Calculated properties

## V5Ru2 in C2/m, (100) surface, 9.3 Å film
r²SCAN+SOC results
remark: doubtful: it includes the strain energy of another functional's geometry
surface energy per unit area: 3.4 J/m2